[HISS] HfSiO4/Si(001) heterojunction, interface 2, the lower (001) face of Si against HfSiO4 (remark: one small model of the interface; the same calculation in HSE06 missed its lab check): ΔEv (Si VBM − a-HfSiO4 VBM) = 3.78 eV, height of the amorphous HfSiO4 conduction band edge above that of Si = 1.55 eV
[DFT (r2SCAN)] stack of SiO2 on the polar faces of 4H-SiC (model 3), interface 2, the C face, (000-1), of 4H-SiC against SiO2 (remark: one small model of the interface; the same calculation in HSE06 missed its lab check): valence band offset (VBM of 4H-SiC less that of amorphous SiO2) = 2.21 eV, conduction band offset (CBM of amorphous SiO2 less that of 4H-SiC) = 1.55 eV
[rev-vdW-DF2] single-layer HfS2 stacked on polar single-layer CuInP2S6, cells: √3×√3 on 1×1, rotation: 30°, strained to fit: polar layer, its dipole: toward HfS2, its contact side: with Cu (remark: not checked against measurements): energy of the HfS2 valence-band top with respect to the polar layer's valence-band top = -0.382 eV, HfS2 VBM vs. vacuum below the polar layer = -6.982 eV, CBM of HfS2 relative to the CBM of the polar layer = -0.652 eV, HfS2 conduction band edge position versus the vacuum level outside the polar layer's bottom surface = -5.798 eV
[hybrid DFT (HSE06)] stack of Si3N4 on GaN(1-100), interface ID: 1 (remark: one small model of the interface; this method missed its lab check): valence band offset, E_VBM(GaN) − E_VBM(a-Si3N4) = -0.68 eV, conduction band offset, EC(a-Si3N4) − EC(GaN) = 1.91 eV